Task: estimate the transition-state theory on r²SCAN+rVV10 result for the reaction OH* + Hthd → thd* + H2O (Hthd = 2,2,6,6-tetramethyl-3,5-heptanedione (enol)) on methylated amorphous SiO2 with 2.8 Si-CH3/nm² and 1.4 OH/nm² (model of SiOCH) (1.45 nm² supercell, gas pressure 10 Pa) (remark: this method missed its lab check on sticking probabilities; a higher saddle may lie on the way; one patch of a glass that a learned potential made; the slab may have a lower form).
Answer: Arrhenius activation energy at 250 °C, relative to the adsorbed state 1.88 eV, log10 of the first-order pre-exponential factor for reaction of the adsorbed species in s⁻¹ at 250 °C 11.8, log10 k_fwd (k_fwd in s⁻¹, adsorbed reactant) at 250 °C -6.4 and log10 of the reactive sticking probability at 250 °C -15.9

Q: What does DD-PBE0 on HSE06 geometries give for interstitial H next to interstitial O in 4H-SiC in P63mc (4H polytype, charge 0, spin 1/2, about C1 symmetry, nucleus: Si with 4 C at 1.87 to 1.90 Å, 2.75 Å from the atom with the most spin) (remark: this charge is never the stable one; the isotropic part lacks core polarization)?
A: The Si-29 contact hyperfine constant is 2.61 MHz and the ²⁹Si anisotropic hyperfine parameter b (with A∥ = a + 2b) is -2.36 MHz.

Q: What does r²SCAN-D4//ωB97X-D3(BJ) give for the gas-phase dissociative ionization e⁻ + InCl2(NMe3) → InCl2 + NMe3⁺ + 2 e⁻ (remark: not checked against measurements)?
A: The 0 K thermochemical limit for the reaction is 8.61 eV.

Q: What does transition-state theory on r²SCAN+rVV10 give for the reaction C5H13O3Si* + H2 → C5H14O3Si + H* at a full inhibitor layer of trimethoxy(propyl)silane (bound by Si(nPr)(OMe)3 + H* → SiC5H13O2* + CH4O; 2.5 per nm²) on amorphous HfO2 with 6.7 OH/nm² (1.19 nm² supercell, gas pressure 10 Pa) (remark: this method missed its lab check on layers' densities and losses; one patch of a glass that a learned potential made; the reference surface relaxed to a lower form; with estimated vibrations)?
A: The kB T² d ln k_des/dT for the gaseous product at 250 °C is 1.12 eV, the log10 of the attempt frequency for desorption of the volatile product in s⁻¹ at 250 °C is 21.3 and the base-10 logarithm of the product desorption rate constant in s⁻¹ at 250 °C is 10.5.